First-principles data

FeNaGe$_2$O$_6$ pyroxene / r2SCAN+U / energy above hull 0.0 meV/atom / density 4.52 g/cm³
Ba3P14 [P21/c] / r²SCAN / elastic constant (C11) 47.6 GPa / elastic constant (C12) 18.8 GPa / elastic constant (C13) 16.1 GPa / elastic constant (C22) 41.9 GPa / elastic constant (C23) 12.8 GPa / elastic constant (C33) 29.6 GPa
cubic Pb$_2$Fr$_2$S$_3$ [I2$_1$3, #199] / r2SCAN+rVV10 / formation energy -0.88 eV per atom
monoclinic Tl$_3$Na$_2$KF$_6$ [C2/m, #12] / r²SCAN / quadrupole coupling size (Na) 2.16 MHz / highest NQR line (Na) 1.21 MHz
orthorhombic perovskite praseodymium indate / HSE (remark: 4f levels left out) / calculated band gap 4.21 eV
tetragonal AlGa$_{12}$Mg$_3$ [P4/mmm, #123] / r²SCAN / absorption of a small sphere in water (400 to 700 nm) 2.9 μm²/μm³ / absorption of a small sphere in water (700 to 1350 nm) 0.69 μm²/μm³
monoclinic calcium hexaborate [P2$_1$/c, #14] / r²SCAN / elastic constant (C11) 104 GPa / elastic constant (C12) 39.9 GPa / elastic constant (C13) 47.7 GPa / elastic constant (C22) 145 GPa / elastic constant (C23) 42.5 GPa / elastic constant (C33) 128 GPa
tetragonal InZn$_3$Pd$_4$La$_2$ [P$\bar{4}$m2, #115] / r²SCAN / formation energy -0.69 eV per atom
monoclinic U$_2$CeO$_7$ [C2/m, #12] / HSE / sizes of the largest moments within atomic spheres (U) 0.85 μB
triclinic WIn$_3$O$_7$ [P1, #1] / r2SCAN+U / shear modulus 70.8 GPa / Young's modulus 187 GPa / Poisson ratio 0.32 / density 7.94 g/cm³ / hydrostatic bulk modulus 172 GPa / universal anisotropy index 0.52
LaPdAg [Pmma] / r²SCAN / formation energy -0.58 eV per atom
tetragonal Ce2PbH2 [I4/mmm, No. 139] / r²SCAN / states at the Fermi level 0.23 per eV per atom
rhombohedral In$_2$AuS$_3$Cl [R$\bar{3}$m, #166] / r2SCAN shifted to the HSE06 gap / calculated onset above band gap 0.13 eV / onset of direct absorption at 10 per μm 2.85 eV / direct absorption at 589 nm 5.5 per μm / efficiency of an ideal solar cell 0.5 μm thick by direct absorption 28.3 %
CaCdPb [P-62m] / r²SCAN / states at the Fermi level per eV per atom of its element (Ca 3d) 0.092 / states at the Fermi level per eV per atom of its element (Cd 4d) 0.005 / states at the Fermi level per eV per atom of its element (Pb 6s) 0.026 / states at the Fermi level per eV per atom of its element (Pb 6p) 0.20
monoclinic C$_{15}$H$_{18}$O$_3$ [C2, #5] / r2SCAN+rVV10 shifted to the HSE06 gap / refractive index at 589 nm (along b) 1.60 / refractive index at 589 nm (at 32° from c) 1.70 / refractive index at 589 nm (at 19° from a) 1.98
monoclinic NpPd$_2$K$_2$Se$_4$ [C2/m, #12] / r2SCAN+rVV10 / field gradient Vzz (K) -1.02 ×10²¹ V/m² / field gradient's asymmetry (K) 0.52 / quadrupole coupling size (K) 1.49 MHz / highest NQR line (K) 0.777 MHz
Ca2PdGa10 [I4/mmm] / r²SCAN / permittivity at 633 nm (ε1) 3.4 / permittivity at 633 nm (ε2) 30
monoclinic SnLa$_4$As$_2$Se [P2/m, #10] / r2SCAN+rVV10 / mean Bader basin volume (La) 23.8 Å³ / mean Bader basin volume (Sn) 42.2 Å³ / mean Bader basin volume (As) 36.0 Å³ / mean Bader basin volume (Se) 35.5 Å³
tetragonal BiZn$_4$Au$_3$Sr$_2$ [P$\bar{4}$m2, #115] / r²SCAN / absorption of a small sphere in water (400 to 700 nm) 19 μm²/μm³ / absorption of a small sphere in water (700 to 1350 nm) 4.6 μm²/μm³
tetragonal BiY$_2$ [P4/nmm, #129] / r2SCAN+rVV10 / calculated band gap 0.00 eV
tetragonal Al$_4$Ga$_3$Ba [P4/mmm, #123] / r²SCAN / width of hyperbolic range 0.00 eV / mean interband ε2 from 800 to 2500 nm 40
trigonal Ti$_3$CNS [P$\bar{3}$m1, #164] / r²SCAN / mean Bader basin volume (Ti) 8.4 Å³ / mean Bader basin volume (C) 12.9 Å³ / mean Bader basin volume (N) 12.0 Å³ / mean Bader basin volume (S) 18.5 Å³
monoclinic V$_3$TiO$_8$ [Cc, #9] / r2SCAN+U / Curie temperature 40 K / mean field temperature 133 K / Curie Weiss temperature 126 K / magnon bandwidth 131 meV
La3Ru2Pd [P4/mmm] / r²SCAN / resistivity times mean free path along worst axis 62.1 ×10⁻¹⁶ Ω m²
orthorhombic Ga$_2$Ca$_3$Si$_2$ [Immm, #71] / r²SCAN / elastic constant (C11) 148 GPa / elastic constant (C12) 18.9 GPa / elastic constant (C13) 27.1 GPa / elastic constant (C22) 93.5 GPa / elastic constant (C23) 24.8 GPa / elastic constant (C33) 124 GPa
rhombohedral Lu$_2$CBr$_2$ [R$\bar{3}$m, #166] / HSE / calculated band gap 1.60 eV
rhombohedral RbSr2AtO6 [R-3, No. 148] / r²SCAN / mean Bader basin volume (Rb) 24.9 Å³ / mean Bader basin volume (Sr) 18.9 Å³ / mean Bader basin volume (At) 11.2 Å³ / mean Bader basin volume (O) 17.2 Å³
C18H26 [P-1] / r2SCAN+rVV10 / formation energy -0.08 eV per atom
rhombohedral Pt$_3$Mg$_2$O$_8$ [R$\bar{3}$m, #166] / r²SCAN / mean Bader charge (Mg) 1.77 e / mean Bader charge (Pt) 1.59 e / mean Bader charge (O) -1.04 e
cubic PrBa$_2$SbO$_6$ [Fm$\bar{3}$m, #225] / r²SCAN / elastic constant (C11) 275 GPa / elastic constant (C12) 65.0 GPa / elastic constant (C44) 46.3 GPa
monoclinic Al$_2$MgBr$_8$ [C2/c, #15] / r2SCAN+rVV10 / energy above hull 0.0 meV/atom / cohesive energy 3.30 eV/atom / density 3.58 g/cm³
orthorhombic ZnMg$_2$Sb$_2$ [Ibam, #72] / r²SCAN / elastic constant (C11) 72.4 GPa / elastic constant (C12) 28.7 GPa / elastic constant (C13) 35.0 GPa / elastic constant (C22) 75.5 GPa / elastic constant (C23) 47.9 GPa / elastic constant (C33) 66.9 GPa